Calculated properties

Compound	Symmetry	Case	Theory	Remark	Result
Si₂N dangling-bond center near the Si(001)–Si<sub>2</sub>N<sub>2</sub>O interface after F addition	-	distance from interface 1 into the amorphous Si<sub>2</sub>N<sub>2</sub>O: 4.6 Å	r²SCAN	one site in one model; the site was built around H, so may be tight; a lower structure may be missing; not checked against measurements	binding energy (positive if bound) relative to a free F atom (Fermi level at the VBM of Si) 2.16 eV; binding energy (positive if bound) relative to a free F atom (Fermi level at mid-gap of Si) 1.78 eV; binding energy (positive if bound) relative to a free F atom (Fermi level at the CBM of Si) 1.40 eV
Si<sub>2</sub>H<sub>6</sub>(ads) on HfSi(210) (Si-term., b < c < a)	-	-	detailed balance with unit sticking on rev-vdW-DF2	this method missed its lab check on binding energies; an adsorbate has partly split	log10 of the desorption rate constant in s⁻¹ (200 °C) -3.6; log10 of the desorption rate constant in s⁻¹ (300 °C) 0.1; log10 of the desorption rate constant in s⁻¹ (400 °C) 2.7
bilayer of PtSSe (S-Pt-Se from the bottom) on HfS<sub>2</sub> in AbC AcB stacking	-	anion positions in capital letters, lowest plane first, strained to remove the lattice mismatch	LDA	not checked against measurements	valence band maximum relative to the vacuum above -5.514 eV; conduction band minimum relative to the vacuum above -4.830 eV
a-InGaZnO (In:Ga:Zn = 3:1:1)	-	Zn atom (bonded to 4 O at 1.88 to 2.11 Å), no defects, quench #8	HSE06 on r²SCAN geometries	such values missed their lab check; a learned potential made the glass	quadrupole coupling C_Q of ⁶⁷Zn 29.8 MHz
amorphous InGaZnO<sub>4</sub> slab bearing 6.9 OH per square nanometer of surface	-	band of the Ga-O stretch of O bonded to Ga and Zn (mixed with the motion of the slab's own bonds; Zn-O stretch of O bonded to Ga and Zn; one mode per cell) at the reacting site after the step O-H* + O-ZnEt* → (O)2Zn* + C2H6 (earlier: ZnEt2 binds at O-H and loses Et as C2H6), cell area 1.2 nm²	rev-vdW-DF2	one small patch, and a learned potential made the glass; the product may have lower forms	mean length of the stretching bonds 1.837 Å
vapor-phase oxidative addition (OA) step RuCl2(CO)2 + CH4 → RuH(CH3)Cl2(CO)2	-	-	transition-state theory with Eckart tunneling on PBE0-D3(BJ)//ωB97X-D3(BJ)	the same calculation in ωB97M-V missed its lab check on rates; a lower saddle may exist; may be far slower at low pressure	log10 of the rate constant in cm³ molecule⁻¹ s⁻¹ (100 °C, high-pressure limit) -31.5; log10 of the rate constant in cm³ molecule⁻¹ s⁻¹ (200 °C, high-pressure limit) -27.6; log10 of the rate constant in cm³ molecule⁻¹ s⁻¹ (300 °C, high-pressure limit) -25.0; log10 of the rate constant in cm³ molecule⁻¹ s⁻¹ (400 °C, high-pressure limit) -23.1
rock-salt MgO with 2 Ga for Mg and 2 Li for Mg in 16 formula units	-	lowest arrangement found, stress-free, space group P4/mmm, pseudocubic axes a ≤ b ≤ c, single domain at 0 K and fixed strain	r²SCAN+rVV10 with PBEsol's Born charges and ε∞	not checked against measurements; r2SCAN+rVV10 misses the rise in permittivity seen in real (Be,Mg)O films	permittivity between fields of ±1 MV/cm (along a) 12.8; polarization induced by 1 MV/cm (along a) 1.05 μC/cm²; energy density stored at 1 MV/cm (along a) 0.52 J/cm³
Si<sub>2</sub>Zr	Cmcm	S<sub>i</sub> migration, S on the Si site with that Si atom displaced, slowest direction, along [010]	PBEsol + harmonic transition-state theory on rescaled r²SCAN geometries and vibrations	not checked against measurements; one saddle of the network is mostly a move of host atoms, with an assumed prefactor; most of the impurity would be trapped at vacancies, so a measured diffusivity would be lower	log10 of the diffusivity in m²/s (100 °C) -37.2; log10 of the diffusivity in m²/s (400 °C) -23.6; log10 of the diffusivity in m²/s (800 °C) -17.4; activation energy of diffusion (Arrhenius slope at 400 °C) 2.24 eV; log10 of the diffusion prefactor D0 in m²/s (400 °C) -6.9
a single Co adatom on Ag(111) under 1.5% of biaxial compression	-	-	PBEsol	the same calculation in r2SCAN+rVV10 missed its lab check on metal adatoms	adsorption energy from the free atom (negative if bound) -2.750 eV
the reaction Cu(hfac)(cod)(g) + AlH3(N(CH3)3)(g) → Cu(s) + AlH2(hfac)(g) + cod(g) + N(CH3)3(g) + 1/2 H2(g)	-	cod: 1,5-cyclooctadiene, hfac: hexafluoroacetylacetonate	ωB97M-V with measured sublimation enthalpies	this method missed its lab check	reaction enthalpy at 298 K -0.98 eV
bare Ta(110) surface	-	ordered monolayer of the sulfonic acid C6H6O3S (R-SO3H → RSO3* + ½ H2, R = phenyl), areal density 4.35 nm⁻², 2-molecule supercell	optB88-vdW on rev-vdW-DF2 geometries	this kind of calculation missed its lab check; such changes were mostly too negative; noisy by about 0.05 eV; its size may be too small, as electrons may leak into the layer	change in work function on coating -3.04 eV
amorphous Ga-Zn oxide (Ga:Zn = 1:5)	-	Ga atom (bonded to 4 O at 1.83 to 1.91 Å), defect-free, quenched sample 4	HSE06 on r²SCAN geometries	such values missed their lab check; a learned potential made the glass	quadrupole coupling C_Q of ⁷¹Ga 16.9 MHz
amorphous Hf2Si2O5N2	-	reaction Si-O + NH3 → Si-NH2 + H-O of one molecule with one Si-O bond, at one 1.61 Å bond picked for a low product, with the attacked Si bonded to 3 O and 1 N, and the leaving O to 1 Si and 1 Hf at an angle of 97° to the bond	r²SCAN+rVV10	this method missed its lab check on reaction energies; a learned potential made the glass; other bonds change too; the search is unsure in glasses with a metal	reaction energy (from the free gas and the empty glass, negative if favourable) -0.27 eV
gas-phase transition state leading from RhH(CO)<sub>3</sub> and HBr to the oxidative-addition product RhH<sub>2</sub>Br(CO)<sub>3</sub>	-	on the singlet potential energy surface	ωB97X-D3(BJ)	-	Br-H distance (breaking bond) 1.67 Å; Br-H Mayer bond order (breaking bond) 0.50; Rh-Br distance (forming bond) 2.62 Å; Rh-Br Mayer bond order (forming bond) 0.55; Rh-H distance (forming bond) 1.70 Å; Rh-H Mayer bond order (forming bond) 0.41
HfO<sub>4</sub>Si	I4<sub>1</sub>/amd	complex formed by antisite Si on the Hf sublattice and antisite Si on the Hf sublattice (SiHf–SiHf), charge -1, spin 1/2, about C1 symmetry, nucleus: Si with 4 O at 1.60 to 1.68 Å, part of the defect, 2.89 Å from the atom with the most spin	r²SCAN on HSE06 geometries	this charge is never the stable one	net spin on the atom (in its Voronoi cell) 0.032 electrons
a free-standing (100) film of 8 cation layers cut from tetragonal (P42/nmc) Hf0.5Zr0.5O2	-	indexed on a 3.6 × 3.6 × 5.2 Å cell, Hf and Zr in alternate planes, 1×2 cell, bare	r²SCAN+rVV10	not checked against measurements; it may have no barrier to the lower form; only metastable	effective coordination number in cation layer 7 (counted from the face with the higher vacuum level) 6.5; effective coordination number in cation layer 8 (counted from the face with the higher vacuum level) 5.6
periclase (MgO)	-	complex formed by Li at the Mg position and Ti at the Mg position (LiMg–TiMg), most stable geometry for each charge state	HSE06	the supercell may bias an open shell's anisotropy; not checked against measurements	change in formation energy at a hydrostatic volume change of -1.5% (charge -1, Fermi level at the valence band top) 60 meV; change in formation energy at a hydrostatic volume change of +1.5% (charge -1, Fermi level at the valence band top) -60 meV; change in formation energy at -2% biaxial strain in the (001) plane in the most favourable orientation (charge -1, Fermi level at the valence band top) 9 meV; change in formation energy at +2% biaxial strain in the (001) plane in the most favourable orientation (charge -1, Fermi level at the valence band top) -162 meV; change in formation energy at -1% strain under uniaxial stress along [110] in the most favourable orientation (charge -1, Fermi level at the valence band top) -21 meV; change in formation energy at +1% strain under uniaxial stress along [110] in the most favourable orientation (charge -1, Fermi level at the valence band top) -79 meV
amorphous In-Zn oxide (In:Zn = 1:3)	-	O atom (bonded to 4 Zn; 3.42 Å from the defect) at an O vacancy holding one H (charge -1; as H on metal; the missing O was bonded to 1 In and 3 Zn; nearest metals In at 1.5 Å, Zn at 1.8 Å, Zn at 1.9 Å, Zn at 2.2 Å and In at 3.3 Å)	HSE06 on r²SCAN geometries	such values missed their lab check; a learned potential made the glass; it may ionize in a larger cell; metals trap two of the electrons, and in HSE06 such forms are almost never as stable as charge +1	quadrupole coupling C_Q of ¹⁷O 2.43 MHz
gaseous Cr(C6H6)(CO)2	-	name: (benzene)dicarbonylchromium	binary-encounter-Bethe (BEB) theory on Hartree-Fock orbitals with an ωB97M-V threshold	not checked against measurements; a ground state's spin is unsure	total electron-impact ionization cross section at 8 eV 0.497 Å²; total electron-impact ionization cross section at 10 eV 1.13 Å²; total electron-impact ionization cross section at 12 eV 1.90 Å²; total electron-impact ionization cross section at 15 eV 3.37 Å²; total electron-impact ionization cross section at 20 eV 6.83 Å²; total electron-impact ionization cross section at 30 eV 13.1 Å²
amorphous ternary oxide containing indium and zinc in a mole ratio of 2 to 1	-	O atom (bonded to 2 In and 2 Zn; 3.10 Å from the defect) at an O vacancy (charge +2; the missing O was bonded to 1 In and 3 Zn; nearest metals Zn at 1.9 Å, Zn at 2.3 Å, Zn at 2.4 Å, In at 2.5 Å and In at 3.3 Å)	LAK on r²SCAN geometries	such values missed their lab check; a learned potential made the glass	quadrupole coupling C_Q of ¹⁷O 1.43 MHz
FSG dielectric (SiOF) with [F] = 7 at.% (Si<sub>36</sub>F<sub>8</sub>O<sub>68</sub>)	-	reaction Si-F + H2S → Si-SH + HF of one molecule with one Si-F bond, one 1.58 Å bond taken as typical, bond lengths at the attacked Si: 1.58 Å to F and 1.60, 1.60, 1.62 Å to O, outgoing F attached to 1 Si	r²SCAN on r²SCAN+rVV10 geometries	the same calculation in r2SCAN+rVV10 missed its lab check on reaction energies; the glass is a bond-switching model	reaction energy (from the free gas and the empty glass, with the by-product removed to the gas, negative if favourable) 1.19 eV
SiC	P63mc	B on Si's site at the C core of the Frank partial of vacancy type, 4H polytype, Burgers vector 1/4[0001], line along ⟨11-20⟩, fault plane (0001), lowest core structure found, one defect per 12.3 Å of line	r²SCAN	not checked against measurements	transition level above the bulk valence band (+1/0, at the core) 1.12 eV; transition level above the bulk valence band (0/-1, in the bulk) 0.11 eV
Ru	Fm-3m	(111)[1-10] shear loading, all other σ<sub>ij</sub> = 0	r²SCAN	past the first instability in r2SCAN	stiffness of the softest long-wavelength acoustic wave (at 10.5% shear strain) 123.8 GPa; stiffness of the softest long-wavelength acoustic wave (at 14% shear strain) 106.2 GPa; stiffness of the softest long-wavelength acoustic wave (at 21% shear strain) 14.5 GPa
crystalline BP (F-43m) containing 6.25 Mg_B impurities per hundred B sites (2.7×10²¹ cm⁻³)	-	neutral dopants in a periodic supercell, undoped r2SCAN lattice parameters, without SOC	TASK on r²SCAN geometries	not checked against measurements	shift on doping of the lowest level into which the valence band edge splits -1.268 eV; spectral weight of the lowest level into which the valence band edge splits 23 %; shift on doping of the second-lowest level into which the valence band edge splits 0.548 eV; spectral weight of the second-lowest level into which the valence band edge splits 71 %